First-principles data

compound, space group, system, method, remark, result
H⁻ + CHFCN⁺ ion-pair channel of gas-phase CH2FCN under electron impact, -, parent molecule: fluoroacetonitrile, r²SCAN-D4//ωB97X-D3(BJ), not checked against measurements, 0 K thermochemical limit for the reaction 12.89 eV
"H_i defect in amorphous In-Ga-Zn oxide, cation ratio In:Ga:Zn = 5:1:3", -, "168-atom sample no. 2, Fermi level at the conduction band minimum, against ½H2", HSE06 (relaxed in HSE06), a learned potential made the glass; not checked against measurements; includes a lasting rearrangement of the glass, "minimum E_form over sites (q = -1, hydroxyl next to 2 trapped electrons) -0.01 eV"
zinc blende Al0.67Sc0.33N with Y on 4.17% of the cation sites, -, "stress-free, one quasi-random Al30Sc16Y2N48 cell", r²SCAN, not checked against measurements, unit-cell dimension a 4.574 Å
parallel-stacked 5-layer MoS2 with an AbA BcB AbA BcB AbA sequence, -, "sites lettered from the bottom, anions in capitals", HSE06 on r²SCAN+rVV10 geometries, not checked against measurements, Ev(Γ) vs. top-surface vacuum level -5.726 eV; proportion of the valence-band-edge state localised in layer 1 from the bottom 6 %; proportion of the valence-band-edge state localised in layer 2 from the bottom 27 %; proportion of the valence-band-edge state localised in layer 3 from the bottom 36 %; proportion of the valence-band-edge state localised in layer 4 from the bottom 27 %; proportion of the valence-band-edge state localised in layer 5 from the bottom 6 %
amorphous In-Ga-Zn oxide (In:Ga:Zn = 1:1:2), -, "In atom (bonded to 5 O; to 6 O without the defect; 3.80 Å from the defect) at interstitial H (charge -1; as a hydroxyl; nearest metals Ga at 2.5 Å, Zn at 2.8 Å, In at 2.9 Å, Ga at 3.0 Å and Zn at 3.3 Å)", r²SCAN, "such values missed their lab check, which had only other elements; a learned potential made the glass; metals trap two of the electrons, and in HSE06 such forms are almost never as stable as charge +1; includes a lasting rearrangement of the glass", C_Q (e²qQ/h) of ¹¹⁵In -243 MHz; asymmetry parameter of the nuclear quadrupole interaction 0.43
"AlN(0001), with NH2 on three in four of the top Al atoms and NH3 on the rest", -, "band of the N-H stretch of hydrogen-bonded NH3 bonded to Al (the lower in wavenumber of 2 such; 3 modes per cell), 1.0 nm² cell", GGA-PBEsol, the slab has an unscreened polarization field, average bond length for the stretching mode 1.064 Å
hexagonal boron nitride, -, Pd_B defect, DD-RSH-CAM, -, emission linewidth at room temperature for hole capture by the -1 charge state 0.58 eV
amorphous silicon oxycarbide with 9% C and no H (modelled as Si42C10O64), -, "one NH3 molecule, at one cell's lowest site, centred 2.29 Å from the nearest atom of the undisturbed glass, closest contact N to Si 1.96 Å, at rest", r²SCAN+rVV10, "the glass is a bond-switching model; for the intact gas, which may also react with the glass", harmonic wavenumber ν̃ of the highest-frequency guest mode in a rigid glass matrix 3530 cm^-1; 2nd highest harmonic normal-mode frequency of the gas species with the glass network fixed 3520 cm^-1; 3rd highest harmonic frequency of the guest (host atoms fixed) 3420 cm^-1; 4th highest harmonic frequency of the guest (host atoms fixed) 1620 cm^-1; 5th highest harmonic frequency of the guest (host atoms fixed) 1620 cm^-1; 6th highest harmonic frequency of the guest (host atoms fixed) 1330 cm^-1
the reaction 3 Ni(EtCp)2(g) + AlCl3(g) → Ni3Al(s) + 6 cyclo[C(CHCH3)CHCHCHCH](g) + 3/2 H2(g) + 3 HCl(g), -, -, RPBE//rev-vdW-DF2, "this method missed its lab check, putting depositions too far uphill", reaction energy from total electronic energies 4.40 eV; Gibbs free energy of reaction at 200 °C and 1 bar partial pressure of each gas -0.99 eV; Gibbs free energy of reaction at 300 °C and 1 bar partial pressure of each gas -1.93 eV; Gibbs free energy of reaction at 400 °C and 1 bar partial pressure of each gas -2.88 eV
HfZrO4, Pc, "Pt on Hf's site, net spin 1 μB at charge -3 and 0 μB at charge -4", r²SCAN, "it has rearranged away from the named sites; one charge is never the lowest (negative U); one vibration describes it poorly; such barriers missed their lab check, and real ones can be far lower", "classical electron trapping barrier from configuration-coordinate potential energy curves, defect charge -3 before capture 0.02 eV; Marcus barrier for electron capture in charge state -3 0.01 eV"
wurtzite Al0.67Sc0.33N doped with 12.5% Lu on the cation sites, -, "stress-free, one quasi-random Al26Sc16Lu6N48 cell", r²SCAN+rVV10, -, effective coordination number of Al 3.9; average bond distance of Al to its bonded neighbors 1.914 Å; effective coordination number of Sc 4.0; average bond distance of Sc to its bonded neighbors 2.094 Å; effective coordination number of Lu 4.1; average bond distance of Lu to its bonded neighbors 2.174 Å
CH3CHC(C)O* + O* → CH2CHC(C)O* + OH* step on the (321) surface of Mo, -, -, rev-vdW-DF2, -, "breaking C-H bond distance at the TS 1.38 Å; H-O bond length in the transition state (forming bond) 1.25 Å; magnitude of the TS imaginary frequency with the slab atoms held fixed 1386 cm^-1; Q_ads^TS (Bader, net) -2.26 e; ZPE correction to the forward barrier -0.10 eV"
SiO2(101) surface (α-cristobalite) bearing 4.9 OH/nm² as single silanols, -, "reaction O-Hf(NEtMe)3* + AcOH → O-Hf(NEtMe)2(OAc)* + HNEtMe (co-reactant's ligand exchange; following O-H* + Hf(NEtMe)4 → O-Hf(NEtMe)3* + HNEtMe; the grafted Hf is bonded to one O and one OH of the surface), 1.63 nm² cell", r²SCAN+rVV10, the saddle may be that of another motion, "Bader net atomic charge on the reacting Hf atom, transition state 2.54 e; Bader net atomic charge on the reacting N atom, transition state -1.27 e; Bader net atomic charge on the reacting H atom, transition state 0.60 e"
titanium mononitride (TiN), No. 225, "in tension along [210], other stresses relaxed", r²SCAN, past the first instability in r2SCAN, "lowest phonon frequency at 12.5% tensile strain (small-supercell wavevectors, translational modes excluded, negative if imaginary) -1.91 THz"
a-Ga2O3, -, "Ga atom (bonded to 4 O at 1.86 to 1.88 Å), defect-free, quenched sample 1", r²SCAN with semicore states, such values missed their lab check; a learned potential made the glass, NQCC C_Q for Ga-71 20.5 MHz
the gas-phase reaction GaCl2(NEtMe) → GaCl(NEtMe) + Cl, -, -, CCSD(T)//PBE0-D3(BJ), not checked against measurements, bond dissociation enthalpy at 298 K 422.9 kJ mol⁻¹